orthorhombic Cd₂HgF₆ [Immm], -1% biaxial strain in the (100) plane / SevenNet-l3i5 (machine-learned potential) / elastic strain energy 0.914 meV/atom / avg. in-plane stress (+ = tension) -1.045 GPa
trigonal SiGe [P3m1], +0.75% uniaxial strain along [0001] / GFN1-xTB (tight binding) / elastic strain energy 0.553 meV/atom / uniaxial stress σ (positive in tension) 1.001 GPa
orthorhombic CoNiCu₂ [Pmm2], +1.5% uniaxial strain along [001], other dimensions held / PET-OMat-S (machine-learned potential) / elastic strain energy 2.138 meV/atom / uniaxial stress σ (positive in tension) 3.964 GPa
rhombohedral Sr₂LaRuO₆ [R3̄], -1.5% biaxial strain in the (11-20) plane / MACE-MPA-0 (machine-learned potential) / elastic strain energy 3.926 meV/atom / avg. in-plane stress (+ = tension) -2.834 GPa
orthorhombic PtCo₃Si₄ [Amm2], +1.5% biaxial strain in the (010) plane, other dimensions held / MACE-MPA-0 (machine-learned potential) / elastic strain energy 6.625 meV/atom / avg. in-plane stress (+ = tension) 5.651 GPa
tetragonal MnCo₇ [P4/mmm], +2% biaxial strain in the (110) plane / MEAM (force field) / elastic strain energy 9.088 meV/atom / avg. in-plane stress (+ = tension) 6.303 GPa
Li2SnMoO6 [R-3], -1.5% biaxial strain in the (0001) plane / LDA / elastic strain energy 3.709 meV/atom / avg. in-plane stress (+ = tension) -3.616 GPa
rhombohedral VW₂N₃ [R32], +2.4% biaxial strain in the (0001) plane, other dimensions held / PET-OMat-S (machine-learned potential) / elastic strain energy 27.57 meV/atom / avg. in-plane stress (+ = tension) 17.57 GPa
orthorhombic HfZrNb₂N₄ [Pmmm], +2.25% biaxial strain in the (100) plane / MACE-MPA-0 (machine-learned potential) / elastic strain energy 13.80 meV/atom / avg. in-plane stress (+ = tension) 8.456 GPa
monoclinic In₃GaPAs₃ [Pm], -2.4% biaxial strain in the (100) plane / GGA-PBEsol / elastic strain energy 8.561 meV/atom / avg. in-plane stress (+ = tension) -2.215 GPa
rhombohedral Li₁₆Ta₂N₈O [R3̄], -0.75% biaxial strain in the (0001) plane / MACE-MPA-0 (machine-learned potential) / elastic strain energy 0.561 meV/atom / avg. in-plane stress (+ = tension) -1.238 GPa
trigonal Ge₂SbGaTe₅ [P3m1], +2% biaxial strain in the (0001) plane / rev-vdW-DF2 / elastic strain energy 4.242 meV/atom / avg. in-plane stress (+ = tension) 1.202 GPa
CaCdCl₄, atomically thin sheet, +3% uniaxial strain in its plane, at right angles to a shortest lattice vector, other dimensions held / PET-OMat-S (machine-learned potential) / elastic strain energy 2.970 meV/atom / σ_2D (uniaxial, tensile positive) 0.674 N/m
4H-SiC [P63mc], +1% biaxial strain in the (10-10) plane / PBE+D3(BJ) / elastic strain energy 3.551 meV/atom / avg. in-plane stress (+ = tension) 5.345 GPa
trigonal Cd₄SSe₂Te [P3m1], -0.75% biaxial strain in the (0001) plane / r²SCAN / elastic strain energy 1.060 meV/atom / avg. in-plane stress (+ = tension) -0.619 GPa
TaNbP2 [Imm2], +1% uniaxial strain along [100] / GGA-PBEsol / elastic strain energy 1.033 meV/atom / uniaxial stress σ (positive in tension) 2.215 GPa
SiSn [P3m1], -1% biaxial strain in the (0001) plane / GGA-PBE / elastic strain energy 2.423 meV/atom / avg. in-plane stress (+ = tension) -1.411 GPa
monoclinic Co₃NiC₂ [Pm], +2.4% biaxial strain in the (001) plane, other dimensions held / GGA-PBEsol (remark: doubtful) / elastic strain energy 17.97 meV/atom
monoclinic GeSiN₂O [P2₁], -2% biaxial strain in the (100) plane / LDA / elastic strain energy 7.214 meV/atom / avg. in-plane stress (+ = tension) -4.501 GPa
trigonal HgSiN₂ [P3m1], -1.2% biaxial strain in the (11-20) plane / MACE-MPA-0 (machine-learned potential) / elastic strain energy 3.805 meV/atom / avg. in-plane stress (+ = tension) -4.058 GPa
wurtzite indium monoarsenide, +1% biaxial strain in the (0001) plane / GGA-PBEsol / elastic strain energy 1.803 meV/atom / avg. in-plane stress (+ = tension) 1.137 GPa
hexagonal SnSiC₂ [P6₃mc], -2.4% biaxial strain in the (0001) plane / PBE+D3(BJ) / elastic strain energy 19.95 meV/atom / avg. in-plane stress (+ = tension) -10.57 GPa
tetragonal CdHgSe₂ [P4̄m2], -3% biaxial strain in the (001) plane / r2SCAN+rVV10 / elastic strain energy 6.585 meV/atom / avg. in-plane stress (+ = tension) -1.217 GPa
monoclinic WMo₃O₁₂ [Pm], +2% biaxial strain in the (001) plane, other dimensions held / rev-vdW-DF2 / elastic strain energy 7.847 meV/atom / avg. in-plane stress (+ = tension) 5.046 GPa